Simulation summary

With DFT-r2SCAN, we obtain for As on Ga's site in zinc-blende GaP in F-43m (in its lowest form at each charge) (remark: not checked against measurements) a trace of the relaxation volume tensor for q = +1, EF at the VBM of 6.8 Å³, a charge-state +1 relaxation volume, Fermi level pinned to the conduction band edge of 3.7 Å³, a slope of defect formation energy vs. (001) biaxial tensile strain, charge state +1, Fermi level at VBM of -43 meV/% and a formation energy change per unit tensile strain under [110] uniaxial stress, q = +1, EF at the valence band maximum of -21 meV/%.

With r2SCAN on HSE06 geometries, we obtain for a C–Ge defect pair (C_N–Ge_Al) in aluminum nitride AlN (charge +1, spin 1/2, about Cs symmetry, nucleus: N with 4 Al at 1.88 to 1.93 Å, 3.09 Å from the atom with the most spin) (remark: in a test radical the isotropic part was over 25% off the all-electron value) an a_iso(¹⁴N) of 7.46 MHz and a ¹⁴N dipolar HFCC A_dip (A∥ = A_iso + 2A_dip) of 3.51 MHz.

With rev-vdW-DF2, we obtain for Al(hfac)(CH3)2* → Al(CH3)2* + hfac* over Rh(211) (hfac: hexafluoroacetylacetonate) (remark: this method puts whole depositions too far uphill) a surface reaction energy ΔE, each adsorbate in its own cell of 0.20 eV.

Calculations on a C atom (in a molecule with no bond to the surface; bonded to 3 H and O) of intact adsorbed Hf(MeCp)2Me(OMe) on β-Si3N4(0001) (6.0 NH2/nm², 6.0 NH/nm²) (adsorbate coverage of 0.67 per nm²) with r2SCAN+rVV10 yield a r(C-H) of 1.10 Å, a r(C-O) of 1.39 Å and a height relative to the topmost heavy atom of the surface before adsorption of 2.4 Å.

Calculations on a W–Zr defect pair (W_Hf–Zr_Hf) in monoclinic HfO2 (charge +1, spin 1/2, about C1 symmetry, nucleus: Zr with 7 O at 2.04 to 2.29 Å, part of the defect, 3.45 Å from the atom with the most spin) with DFT-HSE06 (remark: not checked against measurements) yield a ⁹¹Zr quadrupole coupling constant CQ of -29.3 MHz and an asymmetry parameter of the electric-field-gradient (EFG) tensor of 0.42.

With r2SCAN+rVV10, we obtain for the removal of one surface atom as SiBr4(g) on bare 2×2-reconstructed Si(111) containing adatoms and rest atoms, following bromine adsorption to 15.6 × 10¹⁴ cm⁻² (1.53 nm² supercell) (remark: not checked against measurements; a rebuilt layer, which a real surface needn't reach; an upper bound) a minimum removal energy over the sites sampled, any ligands coming from the surface of 0.82 eV.

Calculations on a Hf–P defect pair (Hf_Ge–P_Ge) in alpha-quartz GeO2 in P3_121 (charge +1, C1 symmetry, local vibrational mode: the 3rd highest of 9, mainly a stretch of O-P) with RPBE at r2SCAN's lattice (remark: its lab check passed, but had no case like this) yield a vibrational frequency in the harmonic approximation of 1007 cm^-1.

With rev-vdW-DF2//r2SCAN+rVV10, we obtain for the reaction O(surface) + 2 HF(g) → 2 F(surface) + H2O(g) on rearranged form of bare monoclinic ZrO2(001), after replacing 11.2 O per nm² by 2 F each (1.07 nm² cell) (remark: not checked against measurements; a rebuilt layer, which a real surface needn't reach) a mean reaction energy between zero coverage and this coverage of -1.72 eV and an incremental reaction energy, averaged from 8.4 per nm² up to this coverage of -1.32 eV.

Calculations on the etch step (*O)2SiF2 + HF(g) + NH3(g) → (*O)SiF3 + *OH + NH3(g) (HF breaking the Si-O back bond, with NH3 as the proton's relay) on amorphous SiO2 with 4.1 OH per nm² (at a site where one Si atom starts bonded to F at 1.58, F at 1.58, O at 1.59, O at 1.61 Å, 1.45 nm² cell) with r2SCAN+rVV10 (remark: this method missed its lab check on barriers; a barrierless path may exist; a higher saddle may lie on the way; one patch of a glass that a learned potential made; one site of one small amorphous model; the product is barely a minimum; the reference surface relaxed to a lower form; the saddle covers only a later part of the step; the saddle covers only part of the step; the surface is metastable, as it has a lower form) yield an ETS − E_products(ads) of 0.02 eV.

Calculations on the reaction TiCl4* → TiCl3* + Cl* on Al-terminated γ-TiAl(110) precovered with 6.6 C2H5 per nm² (supercell area of 1.37 nm²) with RPBE//rev-vdW-DF2 (remark: the surface itself rearranges; may include the slab's own magnetism; the program warned about an electronic state; an adsorbed state may be short-lived; the saddle has no imaginary mode on a rigid slab; the layer rearranges into a higher form than its reference, and a lower one may exist; may include a further rebuilding of the surface; the reactant is unbound in this method, so this means little) yield an Ea from the adsorbed reactant of 2.46 eV.

Calculations on an O atom (bonded to 2 In and 2 Zn; 2.85 Å from the defect) at interstitial H (charge -1; as H on metal; nearest metals In at 1.9 Å, Zn at 2.0 Å, In at 2.2 Å, In at 3.2 Å and In at 3.2 Å) in indium zinc oxide (amorphous, 1 In per 2 Zn) with DFT-r2SCAN (remark: such values missed their lab check; a learned potential made the glass; usually not the lowest form at this charge) yield a ¹⁷O quadrupole coupling constant (C_Q) of -2.47 MHz and an EFG tensor asymmetry of 0.28.

With PBE0-D3(BJ)//ωB97X-D3(BJ), we obtain for the gas-phase ion-pair formation e⁻ + SbMe2(OSiMe3) → SbMe(OSiMe3)⁺ + CH3⁻ + e⁻ (remark: not checked against measurements) a minimum energy thermochemically required for the reaction at 0 K of 9.60 eV.

With DFT-r2SCAN, we obtain for cation-codoped polar orthorhombic HfO2 containing Y (6.25% of cation sites) and Mo (3.12% of cation sites) (unstressed, one Hf29Y2MoO64 SQS, uniform polarization inversion, SA-type oxygen displacement across the cation planes, Pbcm structure on the path) (remark: the same calculation in r2SCAN+rVV10 missed its lab check; real films switch at far lower fields) an intrinsic coercive field from the maximum slope of the switching path, forward of 18.8 MV/cm and an Ec (intrinsic, max. path slope, backward) of 18.7 MV/cm.

With PBEsol on HSE06 geometries, we obtain for Fe incorporated on the In sublattice in indium phosphide InP (charge -1, spin 2, about D2d symmetry, nucleus: In with 4 P at 2.54 to 2.57 Å, 4.13 Å from the atom with the most spin, mean of 8 alike) (remark: a mean over unlike nuclei or directions; another electronic state than HSE06's; the isotropic part lacks core polarization) an isotropic hyperfine coupling constant a_iso for ¹¹⁵In of 21.8 MHz and a ¹¹⁵In anisotropic HF coupling A_aniso (A∥ = A_iso + 2A_aniso) of 1.41 MHz.

Calculations on a primary knock-on boron atom in BN in F-43m (one 117 eV recoil event along [0.27 -0.77 1] in a 184-atom cell at 0 K, 4-fold coordinated by N, launched 48° from the vector to a bonded neighbour, initial line of flight passing 0.6 Å from the B atom 2.5 Å ahead) with HSE06 on r2SCAN geometries (remark: not checked against measurements) yield a stored defect energy after relaxation of 15.84 eV.

Calculations on the recoil ejection of OH from the surface of Si0.5Ge0.5(100)-(2×1):H, one H per dimer atom, with an added O areal density of 13.1 nm⁻² (OH with 1 O-Si bond to the surface given a translational kick straight out along the normal, its O starting 0.26 Å under the highest atom, in a 1.22 nm² cell at 0 K) with r2SCAN molecular dynamics (remark: not checked against measurements; the threshold for a recoil of one of its atoms alone could be quite different) yield an energy threshold for recoil-induced ejection (E_thr) of 6.91 eV and a ratio of the threshold recoil energy Tth to the fixed-atom removal energy E_rem of 1.18.

With HSE06 on r2SCAN geometries, we obtain for an O atom (bonded to 3 Ga; 3.53 Å from the defect) at interstitial H (charge +1; as a hydroxyl; nearest metals Ga at 2.4 Å, Zn at 2.5 Å, Zn at 2.5 Å, Zn at 2.7 Å and Zn at 2.7 Å) in gallium zinc oxide (amorphous, 1 Ga per 2 Zn) (remark: such values missed their lab check; a learned potential made the glass; includes a lasting rearrangement of the glass) a ¹⁷O quadrupole coupling constant (C_Q) of 5.42 MHz.

Calculations on subsurface interstitial H under the Si-terminated hexagonal MoSi2(10-11) surface (most stable subsurface site at depths of 2.15 to 4.3 Å, 1.4 H per nm²) with rev-vdW-DF2 yield a Δr_max (host atoms) of 0.26 Å and an energy cost of distorting the host lattice of 0.31 eV.

Calculations on a random distribution of Re on the Ir sublattice of Ir in Fm-3m (c = 2.9/100 per lattice site) with r2SCAN on PBEsol geometries yield a N(EF) of 0.82 states/(eV atom).

With a mean-field microkinetic model on RPBE//rev-vdW-DF2 (worse than guessing on published processes), we obtain for thermal ALD of Ru on Ru(10-11) using Ru(tmm)(CO)3 and HCOOH (doses: 10 Pa for 2 s then 100 Pa for 10 s, with 5 s purges, tmm: trimethylenemethane) (remark: this model missed its lab check; the model has no sink for the precursor's carbon, so any that stays limits growth) an onset temperature of the ALD window in a scan from 50 to 400 °C of 400 °C.

With DFT-HSE06, we obtain for Li incorporated on the Mg sublattice in magnesium oxide MgO (N↑ − N↓ equivalent to 1 μB at q = 0 and 0 μB at q = -1) (remark: from an extrapolated curve; such values missed their lab check) a reorganization energy in charge state 0, from the optimized geometry of charge state -1 of 0.82 eV and a Huang–Rhys factor on the q = 0 potential energy surface, starting from the q = -1 structure of 13.

Calculations on Zn on Ga's site at the Ga core of the Lomer edge dislocation in GaAs in F-43m (Burgers vector 1/2⟨110⟩, line along ⟨110⟩, glide plane (001), core structure: 5/7 ring, one defect per 16.0 Å of line) with HSE06 on r2SCAN geometries (remark: the same calculation in r2SCAN missed its lab check in Si; may be much too strong, as the cell's other dislocations add to the shear; includes the potential of a charged line, which depends on the cell; the crystal between the cell's cores is strongly sheared) yield a defect–dislocation interaction energy, attraction counted as positive, Fermi energy 0.28 eV above the valence band edge of 0.38 eV and a defect–dislocation interaction energy, attraction counted as positive, Fermi energy 0.69 eV above the valence band edge of 0.08 eV.

Calculations on the reaction IrCl3(g) + SiH2Cl2(g) → Ir(SiHCl2)Cl2(g) + HCl(g) with ωB97M-V//ωB97X-D3(BJ) (remark: not checked against measurements; strong spin-orbit coupling is left out) yield an enthalpy of reaction at 298 K of -97.6 kJ mol⁻¹, a Gibbs free energy of the products relative to the reactants at 100 °C and 1 bar of -89.2 kJ mol⁻¹, a Gibbs free energy of the products relative to the reactants at 200 °C and 1 bar of -86.4 kJ mol⁻¹, a Gibbs free energy of the products relative to the reactants at 300 °C and 1 bar of -83.6 kJ mol⁻¹ and a Gibbs free energy of the products relative to the reactants at 400 °C and 1 bar of -80.8 kJ mol⁻¹.

With r2SCAN with HSE06 band edges, we obtain for Se on S's site in zinc-blende ZnS in F-43m (in the growth that favours it most, with chemical potentials relative to the elements of -1.7 eV for Se and -1.97 eV for S) (remark: not checked against measurements) an E_f(q = +2, EF = E_VBM) of 0.95 eV, an E_f(q = 0, EF = E_VBM) of 0.07 eV and a formation energy ΔEf with the Fermi level at the center of the bandgap of 0.07 eV.